{"compound": "W2V", "space_group": "I4/mmm", "system": "+4.5% shear strain between [001] and [110]", "method": "MACE-MPA-0 (machine-learned potential)", "frequency of the lowest Γ-point optical mode (negative values denote imaginary frequencies) [cm-1]": 155.2}